r²SCAN predicts that SiZrN2 (P4/mmm) has an average DOS within approximately ±0.2 eV of the Fermi level of 0.400 states/eV per atom and a Fermi velocity averaged over the Fermi surface of 7.381 10⁵ m/s.
GGA-PBEsol predicts that TlPd₅As (No. 123) has an average DOS within approximately ±0.2 eV of the Fermi level of 0.150 states/eV per atom.
LDA predicts that ZnSn₂CaSe₄ (No. 99) (under an applied pressure of 4 GPa) has an average DOS within approximately ±0.2 eV of the Fermi level of 0.221 states/eV per atom.
GGA-PBEsol gives monoclinic barium bismuthate (No. 12) (under biaxial strain of +1.5% in the (001) plane, other dimensions fixed) an average DOS within approximately ±0.2 eV of the Fermi level of 0.039 states/eV per atom, an E(ε) − E(0) of 5.083 meV atom⁻¹ and an average of the two in-plane principal stresses (tension taken as positive) of 3.560 GPa.
GGA-PBE predicts that GaAgCs₂Cl₆ (No. 123) (under an applied pressure of 2 GPa) has an average DOS within approximately ±0.2 eV of the Fermi level of 0.106 states/eV per atom.
WC gives FeTa₂Hf (No. 123) an average DOS within approximately ±0.2 eV of the Fermi level of 0.828 states/eV per atom, a Fermi velocity averaged over the Fermi surface of 3.858 10⁵ m/s, a spin polarisation in the vicinity of the Fermi level of 0.45 % and a largest local spin magnetic moment μ_spin of 0.798 μ_B.
rev-vdW-DF2 gives WNbTe₄ (No. 187) (under biaxial strain of +1% in the (0001) plane) an average DOS within approximately ±0.2 eV of the Fermi level of 0.563 states/eV per atom, an E(ε) − E(0) of 1.880 meV atom⁻¹ and an average of the two in-plane principal stresses (tension taken as positive) of 1.309 GPa.
LDA gives LiGa (Fd-3m) (remark: doubtful) an average DOS within approximately ±0.2 eV of the Fermi level of 0.111 states/eV per atom.
GGA-PBEsol predicts that Fe₄N (tetrairon nitride) (No. 221) has an average DOS within approximately ±0.2 eV of the Fermi level of 1.154 states/eV per atom, a spin polarisation in the vicinity of the Fermi level of -33.52 % and a largest local spin magnetic moment μ_spin of 2.971 μ_B. In experiments on Fe4N (Pm-3m), the ordered moment is 3 μB (for Fe, corner site).
LDA gives VSi₂ (vanadium disilicide) (No. 139) an average DOS within approximately ±0.2 eV of the Fermi level of 0.400 states/eV per atom and a Fermi velocity averaged over the Fermi surface of 5.041 10⁵ m/s.
r²SCAN predicts that Fe5Ni (Cmmm) (+1% uniaxial strain along [100]) has an average DOS within approximately ±0.2 eV of the Fermi level of 0.702 states/eV per atom, a spin polarisation in the vicinity of the Fermi level of -61.63 % and a largest local spin magnetic moment μ_spin of 2.775 μ_B.
PBE+D3(BJ) gives TiS₂ (titanium disulfide) (No. 164) (under biaxial strain of +3% in the (0001) plane, other dimensions fixed) (remark: doubtful) an average DOS within approximately ±0.2 eV of the Fermi level of 0.135 states/eV per atom.
GGA-PBEsol predicts that Mo₂W₃Nb (No. 38) (+2.25% [010] uniaxial strain) (remark: doubtful: the k-mesh, or the interpolation on it, may be too coarse) has an average DOS within approximately ±0.2 eV of the Fermi level of 0.445 states/eV per atom.
GGA-PBEsol predicts that Fe₃Cr₃Ge₂ (No. 38) (shear strain of +4.5% between the [100] and [010] directions) has an average DOS within approximately ±0.2 eV of the Fermi level of 0.942 states/eV per atom, a spin polarisation in the vicinity of the Fermi level of -0.12 %, a largest local spin magnetic moment μ_spin of 1.935 μ_B, an E(ε) − E(0) of 4.488 meV atom⁻¹ and a stress in shear of 2.619 GPa.
LDA gives LiInO (No. 123) an average DOS within approximately ±0.2 eV of the Fermi level of 0.146 states/eV per atom.
rev-vdW-DF2 predicts that Rh₉Mo (No. 187) has an average DOS within approximately ±0.2 eV of the Fermi level of 1.433 states/eV per atom.